Calculated properties

Compound, Symmetry, Case, Method, Remark, Result
PdAg2, Immm, "(001) surface, 13.0 Å film", PBE, -, mean nearest-neighbor separation 2.831 Å; geometric slab thickness excluding atomic radii 11.40 Å; shortest interatomic contact 2.814 Å
MgZnO2 (11-20) surface, P3m1, slab thickness = 8.2 Å, HSE06@PBE, -, electron affinity χ 3.31 eV
Al2AsSb (11-20) surface, R3m, slab thickness = 10.5 Å, PET-OMAD-S (machine-learned potential), -, E_surf 0.62 J m⁻²
Ru2Al3 (001) surface, I4/mmm, slab thickness = 14.3 Å, LDA, doubtful, density of states N(E) averaged over approximately EF ± 0.2 eV 0.210 states/eV per atom